Computed values

Q: What does r2SCAN ΔSCF on r2SCAN+rVV10 geometries give for a Cl atom (in Cl3Si; bonded to Si, and to Zn of the surface) of the adsorbed product of the step SiCl3* → SiCl2* + Cl* (earlier: Si2Cl6 dissociates at its bond to SiCl3; SiCl3 = trichlorosilyl) on bare wurtzite ZnO(10-10) (coverage 0.75 per nm²) (remark: not checked against measurements; the product may have lower forms)?
A: The Cl 2p3/2 core-level shift (CLS) from the line of Cl bound to Si in gas-phase Si2Cl6 is -1.82 eV, the Cl 2p3/2 CLS in the initial-state approximation, relative to Cl bonded to Si in isolated Si2Cl6 molecules is -0.36 eV and the Cl 2p3/2 core-level shift minus its initial-state part, relative to Cl bonded to Si in gas-phase Si2Cl6 is -1.46 eV.

Task: estimate the r2SCAN ΔSCF on r2SCAN+rVV10 geometries result for a Cl atom (bonded to Hf of the surface) of intact adsorbed SiMe2Cl2 on surface-hydroxylated m-HfO2(-111) (2.3 OH_t and 2.3 OH_br per nm²) (coverage 0.76 per nm²) (remark: not checked against measurements; partly dissociated, with a bond stretched by over 18%; at best metastable, as a reacted form is lower).
Answer: core-level Cl 2p3/2 binding-energy shift (relative to Cl bonded to Si in gaseous SiMe2Cl2) -2.65 eV, initial-state part of the Cl 2p3/2 shift (relative to Cl bonded to Si in gaseous SiMe2Cl2) -1.07 eV and final-state (screening) part of the Cl 2p3/2 shift (relative to Cl bonded to Si in gaseous SiMe2Cl2) -1.58 eV

Q: What does PBEsol ΔSCF on r2SCAN+rVV10 geometries give for a Cl atom (in Cl5W; bonded to W; Cl-W 2.27 Å; one of 2 alike) of reacted WCl6 (split into Cl5W (on O and Zr) and Cl (on Zr)) on clean (-111)-oriented monoclinic ZrO2 surface (coverage 0.75 per nm²) (remark: not checked against measurements; other products may be lower; less sure, as electrons probably drifted into a level that the hole pulls down)?
A: The Cl 2p3/2 core-level shift (CLS) from the line of Cl bound to W in gas-phase WCl6 is -1.11 eV.

Q: What does PBEsol ΔSCF on r2SCAN+rVV10 geometries give for a Cl atom (bonded to Si; one of 4 alike) of intact adsorbed SiCl4 on (10-10)-oriented β-Si3N4 with surface concentrations of 4.5 × 10¹⁴ NH2/cm² and 4.5 × 10¹⁴ NH/cm² (coverage 0.76 per nm²) (remark: not checked against measurements)?
A: The Cl 2p3/2 core-level shift (CLS) from the line of Cl bound to Si in gas-phase SiCl4 is -4.21 eV.

Q: What does RPBE ΔSCF on r2SCAN+rVV10 geometries give for a Cl atom (in Cl3Ti; bonded to Ti, and to W of the surface) of the adsorbed product of the step TiCl4 → TiCl3* + Cl* on W(110), with half a layer of O in threefold hollows (2×1) (coverage 0.88 per nm²) (remark: not checked against measurements; the product may have lower forms)?
A: The ΔBE(Cl 2p3/2) vs. Cl bonded to Ti in TiCl4(g) (adsorbate-free surface work function Φ added) is -2.08 eV.

Task: estimate the HSE06 ΔSCF on r2SCAN+rVV10 geometries result for a Cl atom (bonded to P; one of 3 alike) of intact adsorbed PCl3 on clean α-Al2O3(0001) surface (coverage 0.73 per nm²) (remark: not checked against measurements; at best metastable, as a reacted form is lower; less sure, as electrons probably drifted into a level that the hole pulls down).
Answer: Cl 2p3/2 core-level shift (CLS) from the line of Cl bound to P in gas-phase PCl3 -0.01 eV

Task: estimate the PBEsol ΔSCF on r2SCAN+rVV10 geometries result for a Cl atom (bonded to W, and to Ir of the surface; one of 4 alike) of intact adsorbed WCl6 on clean Ir(111) (coverage 0.98 per nm²) (remark: not checked against measurements; at best metastable, as a reacted form is lower).
Answer: ΔBE(Cl 2p3/2) vs. Cl bonded to W in WCl6(g) (adsorbate-free surface work function Φ added) -1.74 eV